Al3P2Sb (I-4m2) was studied in PET-OMat-S (machine-learned potential), where its formation energy equals -0.4 eV/atom.
the Y-Ga compound Y5Ga (P4/mmm) was studied in vdW-DF3-opt1, where its formation energy equals -0.2 eV/atom.
Within r2SCAN, InAlO3 (R-3) is found to have a formation energy of -2.6 eV/atom.
Within r2SCAN, the W-Ru-Ir compound WRuIr2 (I4/mmm) is found to have a formation energy of -0.2 eV/atom.
In2Ga3As2Sb3 (R3m) was studied in r²SCAN+SOC, where its formation energy equals -0.3 eV/atom.
Within r²SCAN+D3(BJ), ordered Cs0.5Rb0.5S (Imm2) is found to have a formation energy of -1.2 eV/atom.
Na2S2O5 (P21/m) was studied in PBEsol, where its formation energy equals -1.6 eV/atom. As measured, Na2S2O5 (P21/c) has a formation enthalpy of -1460.7 kJ/mol, or -1.6821 eV/atom (298 K).
Within PBEsol, the Cu-Al compound Cu7Al (P-6m2) is found to have a formation energy of -0.1 eV/atom.
magnesium gallium silicide (Mg2GaSi) (Amm2) was studied in LDA, where its formation energy equals -0.1 eV/atom.
Ga3AlP3As (R3m) was studied in PET-OMat-S (machine-learned potential), where its formation energy equals -0.4 eV/atom.
Within r2SCAN, manganese iron hafnium antimonide (Mn2FeHf3Sb6) (P-31m) is found to have a formation energy of -0.4 eV/atom.
Within r2SCAN, K2SnTaO6 (Fm-3m) is found to have a formation energy of -2.2 eV/atom.
BaCdO2 (Pnma) was studied in r²SCAN+D4, where its formation energy equals -2.1 eV/atom.
TeAsCl (P3m1) was studied in rVV10, where its formation energy equals -0.4 eV/atom.
hafnium tin titanium oxide (Hf2SnTiO8) (Cmm2) was studied in LAK (remark: doubtful: it includes the strain energy of another functional's geometry), where its formation energy equals -3.3 eV/atom.
Within PBEsol, Zn3SeTe2 (P3m1) is found to have a formation energy of -0.5 eV/atom.
Within MS-PBEl, the Ta-Au compound TaAu (P4/nmm) is found to have a formation energy of -0.1 eV/atom.
Within HSE06, zirconium vanadium nitride (Zr3VN2) (Amm2) (remark: doubtful: it includes the strain energy of another functional's geometry) is found to have a formation energy of -1.2 eV/atom.
HgMg3Te3Se (Pm) was studied in r²SCAN+SOC (remark: doubtful: it includes the strain energy of another functional's geometry), where its formation energy equals -0.9 eV/atom.
Within PBEsol, yttrium cadmium niobium oxide (YCd2NbO6) (R3) is found to have a formation energy of -2.3 eV/atom.
Rb3As (Fm-3m) was studied in MS0, where its formation energy equals -0.3 eV/atom.
Within HSE06+D3(BJ), Hf2PtTe6 (P-3m1) is found to have a formation energy of -0.8 eV/atom.
Within HSE06, the Ca-Ag-Ga compound Ca2AgGa (Fm-3m) is found to have a formation energy of -0.3 eV/atom.
BaCaMgAu2 (I-4m2) was studied in PBEsol, where its formation energy equals -0.6 eV/atom.